DFT results

Ag<sub>2</sub>CaCl<sub>4</sub> (space group C2/m, No. 12) / vdW-DF3-opt2 / heat of formation: -1.42 eV/atom
Sr2SiO4 (space group P21/m) / r2SCAN+rVV10 / heat of formation: -3.28 eV/atom [measured: Sr2SiO4 (phase not stated): formation enthalpy = -2304.5 kJ/mol (298 K)]
Mg4TaNbN6 (space group C2) / PBEsol / heat of formation: -1.16 eV/atom
Pb<sub>7</sub>SSe<sub>5</sub>Te (space group R3m, No. 160) / r²SCAN / heat of formation: -0.65 eV/atom